First-principles data

| Formula | Space group | Case | Method | Result |
|---|---|---|---|---|
| InAl3O6 | R3 | under biaxial strain of +1.6% in the (0001) plane | PBEsol | lattice constant a 5.045 Å; lattice constant c 13.19 Å; density 5.000 g/cm³; mean distance to the nearest neighbour 1.916 Å; shortest distance from In to its first shell of neighbours 2.083 Å; longest distance from In to its first shell of neighbours 2.296 Å |
| PbS | - | sheet | LAK | electron affinity 2.45 eV |